Computed values

crystal & theory & remark & result \\
\hline
rhombohedral LiRhO$_2$ (0001)/tetragonal Si$_3$Ge (210) [diamond structure (310)] interface & r2SCAN+rVV10 & - & work of separation per unit area 0.96 J/m²; shortest interatomic distance across the interface 1.73 Å; interfacial dipole shift -2.93 eV \\
NiAl (110) on B-terminated TaB$_2$ (0001) & r2SCAN+rVV10 & - & interface separation energy 3.02 J/m²; W$_{adh}$ (upper limit 2 × metal surface energy) 3.02 J/m²; Young contact angle θ$_Y$ 59 °; interfacial distance 1.78 Å \\
P-4m2 AlInP2(112) [zincblende (110)] on P-3m1 SrZn2As2(10-11) & r2SCAN+rVV10 & - & work of separation per unit area 0.67 J/m²; shortest interatomic distance across the interface 2.36 Å; interfacial dipole shift 1.11 eV \\
cubic TbNiSb (100)/cubic SrZrO$_3$ (100) interface & r2SCAN+rVV10 & - & work of separation per unit area 1.57 J/m²; shortest interatomic distance across the interface 1.91 Å; interfacial dipole shift 1.46 eV \\
half-Heusler NbFeSb (110)/M-LiTa$_3$O$_8$ (110) interface & r2SCAN+rVV10 & - & work of separation per unit area 0.87 J/m²; shortest interatomic distance across the interface 1.86 Å; interfacial dipole shift -1.35 eV \\
CuZn(110) on SiC(11−20) (4H structure) & r2SCAN+rVV10 & this method failed its lab check & interface separation energy 2.31 J/m²; W$_{adh}$ (upper limit 2 × metal surface energy) 2.31 J/m²; Young contact angle θ$_Y$ 64 ° \\
P63/mmc Mg(10-10) on C2/m CuAl(10-1) & r2SCAN+rVV10 & - & work of separation per unit area 1.79 J/m²; shortest interatomic distance across the interface 2.53 Å; Φ(Mg) − Φ(CuAl) -0.83 eV \\
Fm-3m Ni(100) on Pnma CaMnO3(010) & r2SCAN+rVV10 & this method failed a lab check: work of separation & work of separation per unit area 3.25 J/m² \\